First-principles data

DD-PBE0 on HSE06 geometries gives a complex of scandium substituting for silicon and oxygen substituting for carbon in 4H-silicon carbide (4H polytype, charge 0, spin 1/2, on the hexagonal site of C and the quasi-cubic site of Si, about C1 symmetry, nucleus: C with 4 Si at 1.86 to 1.89 Å, 1.86 Å from the atom with the most spin, the lower in isotropic coupling's size of 2 such) a carbon-13 contact hyperfine coupling of 19.6 MHz, an axial component b of the carbon-13 hyperfine tensor (A∥ = a + 2b) of 5.23 MHz and a Voronoi spin population of the atom of 0.058 electrons.

PBEsol on HSE06 geometries gives B on C's site next to Ge on C's site in C (Fd-3m) (charge 0, spin 1/2, about C3v symmetry, nucleus: C with 3 C at 1.51 to 1.52 Å and 1 Ge at 1.78 Å, 2.97 Å from the atom with the most spin, mean of 3 alike) a carbon-13 contact hyperfine coupling of 2.83 MHz, an axial component b of the carbon-13 hyperfine tensor (A∥ = a + 2b) of 3.73 MHz and a Voronoi spin population of the atom of 0.027 electrons.